Calculated properties

Within MACE-MPA-0 (machine-learned potential), SrNiAl₂ [R3̄m] is found to have a VRH shear modulus G of 33.29 GPa, a modulus of elasticity (Hill average) of 84.39 GPa, an elastic tensor component C11 of 140.8 GPa, an elastic tensor component C12 of 39.09 GPa, an elastic tensor component C13 of 25.54 GPa and an elastic tensor component C33 of 95.40 GPa.
Ni₉GeSb₂ [P4/mmm] was studied in PET-OMat-S (machine-learned potential), where its VRH shear modulus G equals 71.29 GPa, its modulus of elasticity (Hill average) equals 188.3 GPa, its elastic tensor component C11 equals 251.9 GPa, its elastic tensor component C12 equals 134.9 GPa, its elastic tensor component C13 equals 137.1 GPa and its elastic tensor component C33 equals 249.7 GPa.
InAl₃P₂As₂ [Cm] was studied in DFT (PBEsol), where its VRH shear modulus G equals 38.79 GPa, its modulus of elasticity (Hill average) equals 99.13 GPa, its Poisson's ratio from the Hill-averaged bulk and shear moduli equals 0.278, its empirically predicted hardness H_V equals 5.857 GPa, its longitudinal sound speed in the polycrystalline material equals 5.831 km/s and its polycrystalline transverse sound velocity equals 3.234 km/s.
Sc₃Rh₂Al [P4/mmm] was studied in PET-OMAD-S (machine-learned potential), where its VRH shear modulus G equals 36.40 GPa, its modulus of elasticity (Hill average) equals 98.32 GPa, its elastic tensor component C11 equals 134.7 GPa, its elastic tensor component C12 equals 114.1 GPa, its elastic tensor component C13 equals 89.20 GPa and its elastic tensor component C33 equals 136.0 GPa.
Zn2InPN4 [Pmn21] was studied in DFT (PBEsol), where its VRH shear modulus G equals 85.34 GPa, its modulus of elasticity (Hill average) equals 220.5 GPa, its Poisson's ratio from the Hill-averaged bulk and shear moduli equals 0.292, its longitudinal sound speed in the polycrystalline material equals 6.943 km/s, its polycrystalline transverse sound velocity equals 3.763 km/s and its Debye temperature from elastic constants equals 554.6 K.
TaIr₂Ga [I4/mmm] was studied in PET-MAD-S 1.6 (machine-learned potential), where its VRH shear modulus G equals 108.3 GPa, its modulus of elasticity (Hill average) equals 282.8 GPa, its elastic tensor component C11 equals 354.8 GPa, its elastic tensor component C12 equals 214.9 GPa, its elastic tensor component C13 equals 146.5 GPa and its elastic tensor component C33 equals 454.1 GPa.
Within MACE-MPA-0 (machine-learned potential), Cd₂ZnSeTe₂ [Cm] is found to have a VRH shear modulus G of 15.73 GPa, a modulus of elasticity (Hill average) of 41.76 GPa, a Poisson's ratio from the Hill-averaged bulk and shear moduli of 0.327, a longitudinal sound speed in the polycrystalline material of 3.366 km/s, a polycrystalline transverse sound velocity of 1.705 km/s and a Debye temperature from elastic constants of 179.3 K.
Within SevenNet-l3i5 (machine-learned potential), BeZnHg3Te5 [P1] is found to have a VRH shear modulus G of 15.16 GPa, a modulus of elasticity (Hill average) of 40.40 GPa, a frequency of the highest optical mode at Γ in the computed cell of 345.9 1/cm, a BeZn₄Te₅–BeHg₄Te₅ mixing energy (I4̄ endmembers as reference) of 3.381 meV per atom, a Poisson's ratio from the Hill-averaged bulk and shear moduli of 0.333 and a longitudinal sound speed in the polycrystalline material of 2.985 km/s.